With optB88-vdW//rev-vdW-DF2, we obtain for SiH$_2$OC(CH$_3$)(CHC(CH$_3$)(O))_ads → acac_ads + SiH$_2$_ads on IrSi(011) (Si termination, b < a < c) (acac: acetylacetonate) (remark: not checked against measurements) a reaction energy for separately adsorbed reactants and products of 0.67 eV. Calculations on MoO(NH$_3$)(OH)* → MoO(NH$_2$)(OH)* + H* on the Mo/N-terminated β-Mo$_2$N(001) surface with RPBE//rev-vdW-DF2 (remark: this method puts whole depositions too far uphill) yield a reaction energy for separately adsorbed reactants and products of -0.06 eV. Calculations on the reaction MoO2Cl2 → MoO2Cl* + Cl* at a full inhibitor layer of N,N-dimethylaniline (bound by PhNMe2 → C8H10N* + ½ H2; 2.0 per nm²), less one molecule per cell, on clean (110) surface of molybdenum (1.54 nm² periodic slab model) with optB88-vdW//r2SCAN+rVV10 (remark: not checked against measurements) yield an energy of the adsorbed products relative to the separated reactants of -4.60 eV. With rev-vdW-DF2, we obtain for the reaction SiH3N(C(CH3)(NCH(CH3)2))(CH(CH3)2)* → iPr-amd* + SiH3* on Si-terminated CoSi2(111) (iPr-amd: N,N'-diisopropylacetamidinate) (remark: not checked against measurements) a reaction energy for separately adsorbed reactants and products of -1.13 eV. Calculations on the reaction CH4* → CH3* + H* on Al-terminated θ-CuAl2(001) precovered with 8.2 CH3 per nm² (periodic surface cell of 1.46 square nanometres) with r2SCAN+rVV10//rev-vdW-DF2 (remark: not checked against measurements; the surface itself rearranges; the layer rearranges into a higher form than its reference, and a lower one may exist) yield a reaction energy for separately adsorbed reactants and products of 1.16 eV. With optB88-vdW//r2SCAN+rVV10, we obtain for the reaction C3H7O* → C3H6 + O* + H* at a full inhibitor layer of isopropanol (bound by iPrOH + OH* → C3H7O* + H2O; 5.0 per nm²) on amorphous HfO$_2$ surface bearing 6.7 OH groups per nm² (1.19 nm² periodic slab model) (remark: r2SCAN+rVV10 missed its lab check on layers' densities and losses; one patch of a glass that a learned potential made) a reaction energy before product desorption of 0.71 eV, a reaction energy after desorption of the gaseous product of 1.17 eV and a byproduct desorption energy, E$_{des}$ of 0.46 eV. With rev-vdW-DF2, we obtain for the reaction CH2F2* → CHF2* + H* on Ir(211) (remark: not checked against measurements) a reaction energy for separately adsorbed reactants and products of -0.87 eV. Calculations on H–Si bond cleavage in adsorbed SiH, leaving H* and Si*, on tetragonal WSi$_2$(112) with Si termination with RPBE//rev-vdW-DF2 (remark: not checked against measurements) yield a reaction energy for separately adsorbed reactants and products of -0.48 eV. With optB88-vdW//rev-vdW-DF2, we obtain for the elementary step SiI$_3$* → SiI$_2$* + I* at the Ni/Si-terminated (111) surface of NiSi (remark: not checked against measurements; the surface itself rearranges; a bond is so stretched that an adsorbate may be little more than its pieces) a reaction energy for separately adsorbed reactants and products of -0.71 eV. With optB88-vdW//rev-vdW-DF2, we obtain for the elementary step PH$_3$* → PH$_2$* + H* at the Al/Co-terminated (110) surface of CoAl (remark: not checked against measurements) a reaction energy for separately adsorbed reactants and products of -0.99 eV. With rev-vdW-DF2, we obtain for the reaction dmbd* → CH3C(CH)C(CH2)CH3* + H* on Ru(10-15) (dmbd: 2,3-dimethylbutadiene) (remark: not checked against measurements) a reaction energy for separately adsorbed reactants and products of 0.17 eV. Calculations on the reaction Si-CH3 + HCl → Si-Cl + CH4 of one molecule with one Si-CH3 bond in hydrogenated amorphous silicon carbide (SiC:H) with 42% H (modelled as Si40C44H60) (at one 1.89 Å bond picked as typical, with the attacked Si bonded to 4 C, and the leaving C to 3 H and 1 Si at angles of 111°, 111° and 112° to the bond) with rev-vdW-DF2 on r2SCAN+rVV10 geometries (remark: the same calculation in r2SCAN+rVV10 missed its lab check on reaction energies; the glass is a bond-switching model) yield a ΔE$_r$ (free gas + empty glass → reacted glass + free gaseous byproduct, < 0 if favorable) of -1.23 eV. With r2SCAN+rVV10//rev-vdW-DF2, we obtain for the reaction Al(CH3CH(CH2)CH3)2(N(CH3)2)* → Al(CH3CH(CH2)CH3)2* + N(CH3)2* on Al-terminated Al3Ti(110) (remark: this method puts whole depositions too far uphill) a reaction energy for separately adsorbed reactants and products of -0.06 eV. With r2SCAN+rVV10//rev-vdW-DF2, we obtain for TaNF$_2$_ad → TaF$_2$_ad + N_ad on TaN(10-11) (ε phase, N termination) (remark: this method puts whole depositions too far uphill) a reaction energy for separately adsorbed reactants and products of 1.02 eV. Calculations on the reaction W((CH3)3CN)(N(CH3)2)2* → W((CH3)3CN)(N(CH3)2)* + N(CH3)2* on W(110) with RPBE//rev-vdW-DF2 (remark: this method puts whole depositions too far uphill) yield a reaction energy for separately adsorbed reactants and products of -0.62 eV. Calculations on the reaction N-H* + SiHCl3 → N-SiHCl2* + HCl on amorphous Si3N4 with 4.3 NH2 and 4.3 NH per nm² (1.16 nm² cell) with ωB97M-V//r2SCAN+rVV10 (remark: not checked against measurements; its edge-sharing tetrahedra may be unusually reactive; one patch of a glass that a learned potential made; the slab has a lower form) yield an overall reaction energy, separated reactants to separated products of -0.20 eV. Calculations on the etch step F2(g) → F (on 1 O and 1 Ti) + F (on 1 Ti) (F2 breaking its F-F bond) on bare (001) face of tetragonal-phase SrTiO$_3$, terminated by a TiO$_2$ plane (in-plane supercell area: 1.21 nm2) with HSE06-D3(BJ)//r2SCAN+rVV10 (remark: not checked against measurements) yield an energy of the product relative to the separated reactants of -3.20 eV. Calculations on the reaction Si-N + H2 → Si-H + H-N of one molecule with one Si-N bond in amorphous phase of Si$_2$N$_2$O (a single 1.69 Å bond taken as typical, Si under attack has 1 Si–O and 3 Si–N bonds, leaving N bridges 3 Si with angles of 90° and 156° to the attacked bond) with r2SCAN on r2SCAN+rVV10 geometries (remark: the same calculation in r2SCAN+rVV10 missed its lab check on reaction energies; a learned potential made the glass; the attacked bond doesn't fully break) yield an overall reaction energy from the free gas molecule and guest-free glass to the product (negative if downhill) of 2.28 eV. Calculations on the decomposition of adsorbed SiH$_4$ to adsorbed SiH$_3$ and adsorbed H on the silicon-terminated (10-11) face of hexagonal MoSi$_2$ with RPBE//rev-vdW-DF2 (remark: not checked against measurements) yield a reaction energy for separately adsorbed reactants and products of -0.69 eV. With rev-vdW-DF2, we obtain for the surface reaction CH(a) → C(a) + H(a) on the Rh(211) facet (remark: not checked against measurements) a reaction energy for separately adsorbed reactants and products of -0.16 eV. Calculations on dissociation of adsorbed CH$_3$CH$_2$CH$_2$CH into CH$_3$CH$_2$CH$_2$C* and H* on Si-terminated C54 TiSi$_2$(111) with optB88-vdW//rev-vdW-DF2 (remark: not checked against measurements) yield a reaction energy for separately adsorbed reactants and products of 0.12 eV. With rev-vdW-DF2//r2SCAN+rVV10, we obtain for the etch step F2(g) → 2 F (near the surface, with no covalent bond to it), with none of the surface's bonds parted, where F isn't free, but shares its unpaired electron with O, 2.0 Å away (the first reaction of F2 near the Si-O back bond of (*O)SiF3; once the site has reacted with 2 HF) on SiO$_2$(101) (α-cristobalite) with 4.9 F nm⁻² (in-plane supercell area: 1.63 nm2) (remark: not checked against measurements; its electronic state is in doubt) an energy of the product relative to the separated reactants of 0.87 eV. With ωB97M-V//r2SCAN+rVV10, we obtain for the reaction O-[C3H7Cl2Si]* + MoO2Cl2 → O-MoOCl2(O[C3H7Cl2Si])* at a full inhibitor layer of trichloro(propyl)silane (bound by Si(nPr)Cl3 + H* → SiC3H7Cl2* + HCl; 2.7 per nm²), less one molecule per cell, on amorphous Al2O3 with 7.2 OH per nm² (1.11 nm² cell) (remark: not checked against measurements; one patch of a glass that a learned potential made; the slab has a lower form) an energy of the adsorbed products relative to the separated reactants of -0.86 eV. With r2SCAN+rVV10//rev-vdW-DF2, we obtain for Al(Me-amd)I2(a) → AlI$_2$(a) + Me-amd(a) over Al$_3$Sc(111) with Al/Sc termination (Me-amd: N,N'-dimethylacetamidinate) (remark: this method puts whole depositions too far uphill; an adsorbate has partly split) a reaction energy for separately adsorbed reactants and products of 0.23 eV.